Computed values

## monoclinic BiS3Sb in No. 12
r2SCAN+D3(BJ) results
E_form: -0.38 eV per atom

## tetragonal Ba4ClF4I3 in No. 107
GGA-PBEsol results
E_form: -3.07 eV per atom